Computed values

Calculations on orthorhombic Ba2Pa(SH)S4 (space group #36) with r²SCAN+rVV10 yield an electrons per atom (filled shells, Ba 5p) of 6.0, a band centre from the valence band top (filled shells, Ba 5p) of -11.79 eV, an electrons per atom (filled shells, Pa 6d) of 2.8, an electrons per atom (filled shells, Pa 5f) of 1.7, a band centre from the valence band top (filled shells, Pa 5f) of -1.02 eV and an electrons per atom (filled shells, H 1s) of 0.6. Calculations on cubic Sr2FeHfO6 (space group #225) with r²SCAN+U yield an electrons per atom (filled shells, Fe 3d) of 5.6, a band centre from the Fermi level (filled shells, Fe 3d) of -6.07 eV, an electrons per atom (filled shells, Hf 5d) of 1.9, a band centre from the Fermi level (filled shells, Hf 5d) of -3.70 eV, an electrons per atom (filled shells, O 2p) of 5.1 and a band centre from the Fermi level (filled shells, O 2p) of -2.68 eV. Calculations on orthorhombic Sc6Ni2In (space group #71) with DFT-r2SCAN yield an electrons per atom (filled shells, Sc 3d) of 1.8, a band centre from the Fermi level (filled shells, Sc 3d) of -1.37 eV, an electrons per atom (filled shells, Ni 3d) of 8.9, a band centre from the Fermi level (filled shells, Ni 3d) of -2.27 eV, an electrons per atom (filled shells, In 5s) of 1.3 and a band centre from the Fermi level (filled shells, In 5s) of -5.92 eV. Calculations on monoclinic lead(II) arsenite (space group #14) with DFT-r2SCAN yield an electrons per atom (filled shells, As 4p) of 1.8, a band centre from the valence band top (filled shells, As 4p) of -3.91 eV, an electrons per atom (filled shells, O 2p) of 4.9 and a band centre from the valence band top (filled shells, O 2p) of -3.32 eV. Calculations on orthorhombic Ni4AlSi (space group #26) with DFT-r2SCAN yield an electrons per atom (filled shells, Ni 3d) of 8.9, a band centre from the Fermi level (filled shells, Ni 3d) of -2.20 eV, an electrons per atom (filled shells, Al 3p) of 2.5, a band centre from the Fermi level (filled shells, Al 3p) of -4.35 eV, an electrons per atom (filled shells, Si 3p) of 3.0 and a band centre from the Fermi level (filled shells, Si 3p) of -4.94 eV. With DFT-r2SCAN, we obtain for orthorhombic SrPdSn6 (space group #38) an electrons per atom (filled shells, Pd 4d) of 9.3, a band centre from the Fermi level (filled shells, Pd 4d) of -3.42 eV, an electrons per atom (filled shells, Sn 5s) of 1.6, a band centre from the Fermi level (filled shells, Sn 5s) of -6.83 eV, an electrons per atom (filled shells, Sn 5p) of 2.6 and a band centre from the Fermi level (filled shells, Sn 5p) of -2.95 eV. With DFT-r2SCAN, we obtain for tetragonal Ti4Ni3Ru (space group #123) an electrons per atom (filled shells, Ti 3d) of 2.9, a band centre from the Fermi level (filled shells, Ti 3d) of -2.36 eV, an electrons per atom (filled shells, Ni 3d) of 8.8, a band centre from the Fermi level (filled shells, Ni 3d) of -2.63 eV, an electrons per atom (filled shells, Ru 4d) of 7.4 and a band centre from the Fermi level (filled shells, Ru 4d) of -3.19 eV. Calculations on gamma-disodium hexafluorozirconate with DFT-r2SCAN yield an electrons per atom (filled shells, Zr 4d) of 1.5, a band centre from the valence band top (filled shells, Zr 4d) of -2.61 eV, an electrons per atom (filled shells, F 2p) of 5.6 and a band centre from the valence band top (filled shells, F 2p) of -1.40 eV. Calculations on Ca3AuZn2 (space group P4/mmm) with DFT-r2SCAN yield an electrons per atom (filled shells, Au 5d) of 9.9, a band centre from the Fermi level (filled shells, Au 5d) of -4.67 eV, an electrons per atom (filled shells, Zn 3d) of 10 and a band centre from the Fermi level (filled shells, Zn 3d) of -7.18 eV. With DFT-r2SCAN, we obtain for orthorhombic Ca2Au3 (space group #63) an electrons per atom (filled shells, Au 5d) of 9.8 and a band centre from the Fermi level (filled shells, Au 5d) of -4.57 eV. With DFT-r2SCAN, we obtain for Mo15N16 (space group Cm) an electrons per atom (filled shells, Mo 4d) of 4.4, a band centre from the Fermi level (filled shells, Mo 4d) of -3.90 eV, an electrons per atom (filled shells, N 2p) of 4.0 and a band centre from the Fermi level (filled shells, N 2p) of -5.46 eV. With r²SCAN+rVV10, we obtain for rhombohedral NbW2Se2S4 (space group #160) an electrons per atom (filled shells, Nb 4d) of 4.2, a band centre from the Fermi level (filled shells, Nb 4d) of -2.83 eV, an electrons per atom (filled shells, W 5d) of 4.9, a band centre from the Fermi level (filled shells, W 5d) of -3.90 eV, an electrons per atom (filled shells, Se 4p) of 4.3 and a band centre from the Fermi level (filled shells, Se 4p) of -2.97 eV. Calculations on CsGaCrF6 (space group Imma) with r²SCAN+U yield an electrons per atom (filled shells, Cs 5p) of 6.0, a band centre from the valence band top (filled shells, Cs 5p) of -9.38 eV, an electrons per atom (filled shells, Ga 4s) of 0.4, a band centre from the valence band top (filled shells, Ga 4s) of -10.05 eV, an electrons per atom (filled shells, Ga 4p) of 0.6 and a band centre from the valence band top (filled shells, Ga 4p) of -8.05 eV. With DFT-r2SCAN, we obtain for tetragonal CoIr3 (space group #123) an electrons per atom (filled shells, Co 3d) of 7.7, a band centre from the Fermi level (filled shells, Co 3d) of -2.73 eV, an electrons per atom (filled shells, Ir 5d) of 7.9 and a band centre from the Fermi level (filled shells, Ir 5d) of -3.88 eV. With DFT-r2SCAN, we obtain for tetragonal CaSc2Ga9 (space group #123) an electrons per atom (filled shells, Sc 3d) of 2.1, a band centre from the Fermi level (filled shells, Sc 3d) of -2.25 eV, an electrons per atom (filled shells, Ga 4s) of 1.2, a band centre from the Fermi level (filled shells, Ga 4s) of -6.13 eV, an electrons per atom (filled shells, Ga 4p) of 2.1 and a band centre from the Fermi level (filled shells, Ga 4p) of -3.52 eV. Calculations on monoclinic MgPd4Ag (space group #12) with DFT-r2SCAN yield an electrons per atom (filled shells, Pd 4d) of 9.5, a band centre from the Fermi level (filled shells, Pd 4d) of -2.18 eV, an electrons per atom (filled shells, Ag 4d) of 9.8 and a band centre from the Fermi level (filled shells, Ag 4d) of -4.60 eV.